Formula & Space group & Theory & Remark & Result \\
\hline
ScGaAl$_{2}$N$_{4}$ & Cm & r²SCAN & doubtful & hole mass (harmonic mean over directions) 1.966 m_e \\
PbSiGe$_{2}$ & Amm2 & WC & - & volume 27 Å³ per atom \\
Co2Fe5Ni5 & C2/m & SevenNet-0 (machine-learned potential) & - & bulk modulus 143 GPa \\
PtIn$_{7}$ & Fm-3m & MACE-MPA-0 (machine-learned potential) & - & volume 24 Å³ per atom \\